Simulation summary

Compound & Case & Functional & Remark & Result \\
\hline
Ge-H bond oxidation of GeH3-H by H2O2/NH3 in water & 3 extra explicit H2O, preassociated etchant at 1 mol/L, concerted oxidation & ωB97M-V/SMD//B3LYP-D4 & this method missed its lab check; B3LYP-D4 and ωB97M-V disagree, so the saddle may be misplaced; probably too high, as this functional overestimates saddles with a long O-O bond; ωB97M-V's barriers for Ge and SiGe are far above those from measured etch rates & Gibbs energy barrier at 25 °C (largest rise from the reactants or any minimum reached first) 164.0 kJ/mol; log10 of the Eyring rate per bond in s⁻¹ (25 °C, 1 mol/L of preassociated etchant) -15.9 \\
hydrolytic cleavage of the silicon–oxygen bond of the SiO2 model compound Si(OH)3-OSi(OH)3 by H3O⁺ in aqueous acid & microsolvated by 6 extra waters, 1 mol/L etchant, associative route & PBE0-D3(BJ)/SMD//B3LYP-D4 & this method missed its lab check; a lower path may exist; probably too high, as the hydronium must stay beside the bond & Gibbs energy barrier at 25 °C (largest rise from the reactants or any minimum reached first) 77.0 kJ/mol; log10 of the Eyring rate per bond in s⁻¹ (25 °C, 1 mol/L of etchant) -0.7 \\
cleavage of the Si–N bond in the silicon nitride model cluster Si(OH)F2-NHSiH3 by aqueous HF2⁻ in the presence of NH4⁺ & reactants plus 3 explicit H2O, preformed etchant complex conc. 1 M, associative mechanism & LC-ωPBE-D3(BJ)/SMD//B3LYP-D4 & this method missed its lab check; ωB97M-V's Si-N barriers are far below those from measured etch rates & Gibbs energy barrier at 25 °C (largest rise from the reactants or any minimum reached first) 33.9 kJ/mol; log10 of the Eyring rate per bond in s⁻¹ (25 °C, 1 mol/L of preassociated etchant) 6.8 \\
aqueous cleavage of the Si-Si bond of Si(OH)-Si at a corner of a ten-atom cage cut from silicon and capped with H, as on a (111) face (a cluster model of silicon) by acid hydrolysis with H3O⁺ & 3 extra explicit H2O, [etchant] = 1 M, direct route, no adduct & ωB97M-V/C-PCM//B3LYP-D4 & this method missed its lab check; probably too high, as the hydronium must stay beside the bond & Gibbs energy barrier at 25 °C (largest rise from the reactants or any minimum reached first) 176.5 kJ/mol; log10 of the Eyring rate per bond in s⁻¹ (25 °C, 1 mol/L of etchant) -18.1 \\
Ge(GeH3)F2-H + CH3CO3H reaction (Ge–H oxidation in water, Ge cluster model) & extra explicit H2O: 3, etchant: 1 M, path: alternative to the lowest found, mechanism: one-step oxidation & ωB97M-V/C-PCM//B3LYP-D4 & this method missed its lab check; probably too high, as this functional overestimates saddles with a long O-O bond; ωB97M-V's barriers for Ge and SiGe are far above those from measured etch rates & Gibbs energy barrier at 25 °C (largest rise from the reactants or any minimum reached first) 142.9 kJ/mol \\
the aqueous cleavage of the Si-O bond of Si(OH)2F-OH by two HF & 3 further explicit waters, etchant at 1 mol/L, its parts already together, associative path & DLPNO-CCSD(T)/CBS//B3LYP-D4 plus ωB97M-V/SMD solvation & this method missed its lab check & Gibbs energy barrier at 25 °C (largest rise from the reactants or any minimum reached first) 54.0 kJ/mol; log10 of the Eyring rate per bond in s⁻¹ (25 °C, 1 mol/L of preassociated etchant) 3.3 \\
cleavage of the Mo–O bond by aqueous HF2⁻ in the MoO2(OH)-OMoO2OH cluster model of MoO3 & pathway with the entering group first bound to the metal, at 1 M etchant with 4 more explicit waters & LC-ωPBE-D3(BJ)/SMD//B3LYP-D4 & this method missed its lab check; the metal has fewer neighbors than in many solids, so may react far more easily than its film; the metal may hold too few waters; ωB97M-V's barriers on metals are below measured ones; forms with a further bridge, which can be much lower, were left out & Gibbs energy barrier at 25 °C (largest rise from the reactants or any minimum reached first) 26.3 kJ/mol; log10 of the Eyring rate per bond in s⁻¹ (25 °C, 1 mol/L of etchant) 8.2 \\
cleavage of the Sc–O bond by aqueous OH⁻ in the ScF2(H2O)-OSc(OH)2(H2O) cluster model of Sc2O3 & hydrolysis reaction, 3 additional explicit waters, etchant concentration 1 mol/L & LC-ωPBE-D3(BJ)/SMD//B3LYP-D4 & this method missed its lab check; the metal has fewer neighbors than in many solids, so may react far more easily than its film; the metal may hold too few waters; ωB97M-V's barriers on metals are below measured ones; forms with a further bridge, which can be much lower, were left out & Gibbs energy barrier at 25 °C (largest rise from the reactants or any minimum reached first) 37.7 kJ/mol; log10 of the Eyring rate per bond in s⁻¹ (25 °C, 1 mol/L of etchant) 6.2 \\